Computed values

Crystal	System	Functional	Remark	Result
amorphous Ga-Zn-O with Ga:Zn = 2:1	O atom (neighbours Ga at 1.89 Å (which has 4 O), Ga at 1.92 Å (4 O), Ga at 1.94 Å (4 O); 2.19 Å from the defect) at an O vacancy (charge +2; the missing O was bonded to 3 Ga; nearest metals Ga at 1.7 Å, Ga at 1.9 Å, Ga at 2.5 Å, Ga at 3.3 Å and Zn at 3.3 Å), broadened by 1 eV, energy scale aligned to the experimental peak of ZnO	r2SCAN with a full core hole	such values missed their lab check; a learned potential made the glass; includes a lasting rearrangement of the glass	E_onset (O K-edge, σ = 0.25 Mb) 532.59 eV; centre of gravity of the oxygen K-edge X-ray absorption spectrum over 528–548 eV 538.74 eV; energy position of peak 1 of 2 in the O K-edge X-ray absorption near-edge structure 534.0 eV; O K-edge photoabsorption peak location (no. 2 of 2) 540.3 eV
amorphous InGaZnO4 generated with a cooling rate of 3 K/ps	O atom (neighbours Zn at 1.99 Å (which has 4 O), In at 2.04 Å (4 O), In at 2.10 Å (5 O); 2.31 Å from the defect) at an O vacancy (charge +2; the missing O was bonded to 2 In, 1 Ga and 1 Zn; nearest metals In at 2.3 Å, Zn at 2.4 Å, In at 2.4 Å, Ga at 2.7 Å and Zn at 3.2 Å), broadened by 1 eV, energy scale aligned to the experimental peak of ZnO	r2SCAN with a full core hole	such values missed their lab check; a learned potential made the glass	E_onset (O K-edge, σ = 0.25 Mb) 530.44 eV; centre of gravity of the oxygen K-edge X-ray absorption spectrum over 528–548 eV 538.07 eV; energy position of peak 1 of 5 in the O K-edge X-ray absorption near-edge structure 530.7 eV; O K-edge photoabsorption peak location (no. 2 of 5) 532.6 eV; position of the 3rd of 5 oxygen K-edge X-ray absorption peaks 535.2 eV; photon energy of the 4th of 5 absorption maxima at the oxygen K edge 540.7 eV
amorphous 3:2:1 indium-gallium-zinc oxide	O atom (neighbours Ga at 1.83 Å (which has 4 O), In at 2.07 Å (5 O), In at 2.17 Å (6 O)), quenched sample no. 1, free of defects, convolved with a 1 eV broadening function, energies calibrated on the observed peak of ZnO	LAK with a full core hole on r2SCAN geometries	such values missed their lab check; a learned potential made the glass	E_onset (O K-edge, σ = 0.25 Mb) 531.81 eV; centre of gravity of the oxygen K-edge X-ray absorption spectrum over 528–548 eV 538.44 eV; energy position of peak 1 of 4 in the O K-edge X-ray absorption near-edge structure 534.5 eV; O K-edge photoabsorption peak location (no. 2 of 4) 537.7 eV; position of the 3rd of 4 oxygen K-edge X-ray absorption peaks 542.3 eV; photon energy of the 4th of 4 absorption maxima at the oxygen K edge 546.8 eV
amorphous Ga-Zn oxide (Ga:Zn = 1:2)	O atom (of a hydroxyl; neighbours Zn at 1.97 Å (which has 4 O), Zn at 2.07 Å (4 O), Zn at 2.08 Å (4 O); H at 0.973 Å; 0.97 Å from the defect) at interstitial H (charge +1; as a hydroxyl; nearest metals Zn at 2.5 Å, Zn at 2.5 Å, Zn at 2.5 Å, Zn at 2.8 Å and Zn at 2.8 Å), 1 eV broadening, energy scale calibrated to ZnO's measured peak	r2SCAN with a full core hole	such values missed their lab check; a learned potential made the glass	E_onset (O K-edge, σ = 0.25 Mb) 534.24 eV; centre of gravity of the oxygen K-edge X-ray absorption spectrum over 528–548 eV 539.33 eV; energy position of peak 1 of 3 in the O K-edge X-ray absorption near-edge structure 536.2 eV; O K-edge photoabsorption peak location (no. 2 of 3) 541.2 eV; position of the 3rd of 3 oxygen K-edge X-ray absorption peaks 544.3 eV